Calculated properties

| Formula | Symmetry | System | Functional | Remark | CBM effective mass [m0] |
|---|---|---|---|---|---|
| HfSiN2O | P21 | on the lattice of GeSiN2O | PBE | doubtful | 2.28 |
| trigonal ordered W0.5Mo0.5SSe | P-3m1 | - | PBEsol | - | 0.67 |
| tetragonal ordered PbHf0.5Zr0.5O3 | P4/mmm | - | PBEsol | doubtful | 0.26 |
| SnSi7C8 | R3m | +3% biaxial strain in the (0001) plane | GFN1-xTB (tight binding) | - | 0.77 |
| monoclinic Y2Cl3 (yttrium chloride) | C2/m | +3.6% equibiaxial strain in (001) | PBE | - | 2.45 |
| Cs2PdCl6 | Fm-3m | - | PBEsol | - | 0.87 |
| zabuyelite (CLi2O3) | C2/c | -2.25% equibiaxial strain in (100) | PBEsol | - | 1.76 |
| PbCdS2 | P3m1 | - | WC | - | 0.39 |
| WMoSe4 | C2/m | - | optB88-vdW | doubtful | 0.52 |
| trigonal BN2Sc | P3m1 | - | PBE | doubtful | 0.92 |
| rhombohedral ordered AlIn0.5Ga0.5S3 | R3 | - | WC | - | 0.13 |
| orthorhombic ZnSnO2 (zinc tin oxide) | Pmm2 | - | PBE+D3(BJ)+U | - | 0.61 |
| matlockite-type BaFI | - | - | r2SCAN | - | 0.47 |
| monoclinic ordered Si0.5Ge2.5N4 | Pm | +3% equibiaxial strain in (001) | PBE | - | 0.24 |
| monoclinic ordered SnS0.5Se1.5 | C2/m | - | PBEsol+D3 | doubtful | 0.27 |
| tetragonal BO4V | I-4 | +0.8% uniaxial deformation along [110] | vdW-DF | doubtful | 2.82 |